DFT results

Compound  Space group  Theory  Remark  Result
Ga2SeS2  Cc, #9  DFT-r2SCAN  -  elastic modulus c11 59.9 GPa; elastic modulus c12 16.8 GPa; elastic modulus c13 16.2 GPa; elastic modulus c22 54.8 GPa; elastic modulus c23 22.5 GPa; elastic modulus c33 102 GPa
Y-Ag-Al compound Y2Ag4Al3  Fmmm, #69  DFT-r2SCAN  elastically unstable  elastic modulus c44 56.6 GPa; elastic modulus c55 -27.5 GPa; elastic modulus c66 55.0 GPa
Ta6VW  I4/mmm  DFT-r2SCAN  -  elastic modulus c11 318 GPa; elastic modulus c12 155 GPa; elastic modulus c13 149 GPa; elastic modulus c33 292 GPa; elastic modulus c44 82.3 GPa; elastic modulus c66 64.5 GPa
Sr-Pd-Au compound Sr2PdAu3  Pmm2, #25  DFT-r2SCAN  -  elastic modulus c44 13.6 GPa; elastic modulus c55 20.5 GPa; elastic modulus c66 21.9 GPa
titanium iron antimonide (Ti5Fe4Sb4)  R3m, #160  DFT-r2SCAN  -  elastic modulus c11 188 GPa; elastic modulus c12 73.9 GPa; elastic modulus c13 57.4 GPa; elastic modulus c33 190 GPa; elastic modulus c44 67.2 GPa; elastic modulus c14 4.4 GPa
potassium manganese sulfide (K2Mn3S4)  P2/c, #13  DFT-r2SCAN  -  elastic modulus c44 21.0 GPa; elastic modulus c55 15.5 GPa; elastic modulus c66 10.2 GPa; elastic modulus c15 2.3 GPa; elastic modulus c25 -4.3 GPa; elastic modulus c35 -3.0 GPa
Fe2Co5Si  Pbam  DFT-r2SCAN  -  elastic modulus c11 427 GPa; elastic modulus c12 91.5 GPa; elastic modulus c13 117 GPa; elastic modulus c22 366 GPa; elastic modulus c23 140 GPa; elastic modulus c33 313 GPa
Sr-Mg-Zn compound SrMg2Zn4  I4/mmm, #139  DFT-r2SCAN  -  elastic modulus c11 134 GPa; elastic modulus c12 15.7 GPa; elastic modulus c13 17.1 GPa; elastic modulus c33 88.6 GPa; elastic modulus c44 6.8 GPa; elastic modulus c66 29.7 GPa
Mg-Ga-Al compound Mg4GaAl  Amm2, #38  DFT-r2SCAN  -  elastic modulus c11 80.6 GPa; elastic modulus c12 33.2 GPa; elastic modulus c13 32.8 GPa; elastic modulus c22 89.0 GPa; elastic modulus c23 33.9 GPa; elastic modulus c33 78.2 GPa
La-Pd-In-Al compound LaPd4In2Al  R-3m, #166  DFT-r2SCAN  -  elastic modulus c11 164 GPa; elastic modulus c12 101 GPa; elastic modulus c13 74.9 GPa; elastic modulus c33 118 GPa; elastic modulus c44 28.1 GPa; elastic modulus c14 0.0 GPa
C7H11NO4S  P-1, #2  r²SCAN+rVV10  -  elastic modulus c45 -2.7 GPa; elastic modulus c46 1.8 GPa; elastic modulus c56 -1.3 GPa
Pt-Ag-In compound Pt2AgIn2  P4/mbm, #127  DFT-r2SCAN  -  elastic modulus c11 175 GPa; elastic modulus c12 123 GPa; elastic modulus c13 126 GPa; elastic modulus c33 138 GPa; elastic modulus c44 62.6 GPa; elastic modulus c66 42.0 GPa
Rh-Pd-Pt compound Rh4PdPt3  C2/m, #12  DFT-r2SCAN  -  elastic modulus c46 10.1 GPa
Sr2Pd4CuAs3  P-4m2  DFT-r2SCAN  -  elastic modulus c11 149 GPa; elastic modulus c12 45.9 GPa; elastic modulus c13 88.7 GPa; elastic modulus c33 140 GPa; elastic modulus c44 34.1 GPa; elastic modulus c66 17.8 GPa
rubidium bismuth oxide (Rb3BiO3)  P213, #198  DFT-r2SCAN  -  elastic modulus c11 28.9 GPa; elastic modulus c12 14.7 GPa; elastic modulus c44 10.0 GPa
Ag-Au-In compound AgAu4In  C2/m, #12  DFT-r2SCAN  -  elastic modulus c11 159 GPa; elastic modulus c12 117 GPa; elastic modulus c13 105 GPa; elastic modulus c22 155 GPa; elastic modulus c23 117 GPa; elastic modulus c33 161 GPa